With transition-state theory on HSE06-D3(BJ)//r2SCAN+rVV10, we obtain for the reaction O-H* + SiH2(NEt2)2 → O-SiH2(NEt2)* + HNEt2 (SiH2(NEt2)2 = bis(diethylamino)silane) at a full inhibitor layer of (dimethylamino)trimethylsilane (bound by SiMe3(NMe2) + H* → SiC3H9* + C2H7N; 0.7 per nm²) on methylated amorphous SiO2 (a model of SiOCH), with 2.8 Si-CH3 and 1.4 OH per nm² (1.45 nm² cell, gas at 10 Pa) (remark: not checked against measurements; a higher saddle may lie on the way; an unconfirmed saddle; one patch of a glass that a learned potential made; the slab may have a lower form; with estimated vibrations) an Arrhenius activation energy at 250 °C, relative to the adsorbed state of 1.14 eV, a decadic logarithm of the rate coefficient in s⁻¹ for reaction out of the adsorbed state at 250 °C of 0.5 and a log10 γ (γ = reaction probability per collision) at 250 °C of -11.1.